With rev-vdW-DF2, we obtain for the reaction Si2H6* → SiH3SiH2* + H* on Ru/Si-terminated CsCl-type RuSi(110) precovered with 14.4 Si per nm² (0.97 nm² cell) a Si-H distance in the transition state (breaking bond) of 1.63 Å, a magnitude of the transition state's imaginary frequency (rigid slab) of 225 cm-1, a net Bader charge on the adsorbate in the transition state of -0.15 e and a zero-point correction to the forward barrier of -0.07 eV.

With rev-vdW-DF2, we obtain for the surface reaction SiH₃N(CH₃)₂* → SiH₂N(CH₃)₂* + H* on silicon-terminated tetragonal MoSi₂(112) precovered with 2.4 (CH₃)₃CN/nm² (slab area 1.65 × 10⁻¹⁴ cm² per cell) a Si-H distance in the transition state (breaking bond) of 1.83 Å, a magnitude of the transition state's imaginary frequency (rigid slab) of 318 cm-1, a net Bader charge on the adsorbate in the transition state of -0.30 e and a zero-point correction to the forward barrier of -0.05 eV.